Simulation summary

Formula  System  Method  Remark  O 1s XPS binding energy shift (initial-state approximation) referenced to the mean of all O sites in the defect-free film [eV]  Change in the atom's initial-state O 1s binding energy on introducing the defect [eV]
amorphous InGaZnO4 of low density (5.53 g/cm³)  O atom (bonded to 1 In and 2 Zn; 3.52 Å from the defect) at interstitial H (charge -1; as a hydroxyl; nearest metals Zn at 2.4 Å, Zn at 2.5 Å, Zn at 2.7 Å, In at 3.2 Å and Ga at 3.3 Å)  DFT (r2SCAN)  not checked against measurements; a learned potential made the glass; it may ionize in a larger cell; metals trap two of the electrons, and in HSE06 such forms are almost never as stable as charge +1; includes a lasting rearrangement of the glass; without the cell's charged background, about 0.2 eV higher per unit of positive charge; with the core hole its sign may differ  -0.33  -0.20